Simulation summary

## theta-aluminum oxide in C2/m, Mg_Al-Ga_Al associate, charge 0, spin 1/2, on the Al site with 4 O at a mean 1.77 Å and the Al site with 6 O at a mean 1.93 Å, about C1 symmetry, nucleus: O with 2 Al at 1.72 to 1.73 Å and 1 Mg at 1.96 Å, 2.87 Å from the atom with the most spin
DD-PBE0 on HSE06 geometries results
remark: HSE06, which gave the structure, may spread the hole too far
isotropic hyperfine parameter a for ¹⁷O: -4.91 MHz
A_dip(¹⁷O) (A∥ = A_iso + 2A_dip): -4.28 MHz
¹⁷O quadrupole coupling constant: 3.14 MHz
integrated spin magnetization in the atom's Voronoi volume: 0.022 electrons

## m-hafnia, Li_i-Lu_Hf associate, charge +1, spin 1/2, about C1 symmetry, nucleus: O with 3 Hf at 2.06 to 2.14 Å, 2.65 Å from the atom with the most spin
r2SCAN on HSE06 geometries results
remark: in a test radical the isotropic part was over 25% off the all-electron value
isotropic hyperfine parameter a for ¹⁷O: -11.7 MHz
A_dip(¹⁷O) (A∥ = A_iso + 2A_dip): -14.3 MHz

## monoclinic zirconium dioxide in P21/c, point defect Ru_Zr, charge +1, spin 3/2, about C1 symmetry, nucleus: O with 1 Ru at 1.91 Å and 2 Zr at 2.26 to 2.27 Å, 1.91 Å from the atom with the most spin
DD-PBE0 on HSE06 geometries results
isotropic hyperfine parameter a for ¹⁷O: -5.06 MHz
A_dip(¹⁷O) (A∥ = A_iso + 2A_dip): 6.90 MHz
¹⁷O quadrupole coupling constant: -5.06 MHz
integrated spin magnetization in the atom's Voronoi volume: 0.224 electrons